First-principles data

Formula; Space group; Case; Functional; Conduction-band effective mass [m_e]
SiH₄; I4̄3m, #217; under 1 GPa; rVV10; 0.80
In₄SiO₈; C2/m, #12; -; PBEsol; 0.23
ordered CuGa₀.₅Al₀.₅S₂; I4̄, #82; uniaxially strained by -3% along [110]; PBEsol; 0.18
Ga₇P₄As₃; R3m, #160; -; r2SCAN; 0.20